DFT results

## Cs2V2HF5 (space group Amm2), element: V
r2SCAN+U+V results
average U value from linear response theory with r²SCAN: 5.45 eV
average metal–ligand intersite Hubbard V from linear response (r2SCAN): 1.08 eV

## caesium nickel bromide (space group P63/mmc), element: Ni
r2SCAN+U+V results
average U value from linear response theory with r²SCAN: 4.36 eV
average metal–ligand intersite Hubbard V from linear response (r2SCAN): -0.19 eV

## CaVF5 (space group C2/c), element: V
r2SCAN+U+V results
average U value from linear response theory with r²SCAN: 5.53 eV
average metal–ligand intersite Hubbard V from linear response (r2SCAN): 2.26 eV

## Rb2MnPdF6 (space group Fm-3m), element: Pd
r2SCAN+U+V results
average U value from linear response theory with r²SCAN: 4.67 eV
average metal–ligand intersite Hubbard V from linear response (r2SCAN): 1.47 eV

## Fe2VF6 (space group P42/mnm), element: V
r2SCAN+U+V results
average U value from linear response theory with r²SCAN: 5.87 eV
average metal–ligand intersite Hubbard V from linear response (r2SCAN): 1.50 eV

## Rb2MnF5 (space group P4/mmm), element: Mn
r2SCAN+U+V results
average U value from linear response theory with r²SCAN: 4.70 eV
average metal–ligand intersite Hubbard V from linear response (r2SCAN): 1.43 eV

## TlMn2ScSe4 (space group P-3m1), element: Mn
r2SCAN+U+V results
average U value from linear response theory with r²SCAN: 5.37 eV
average metal–ligand intersite Hubbard V from linear response (r2SCAN): 0.44 eV

## NaMnF5 (space group Immm), element: Mn
r2SCAN+U+V results
average U value from linear response theory with r²SCAN: 5.14 eV
average metal–ligand intersite Hubbard V from linear response (r2SCAN): 1.25 eV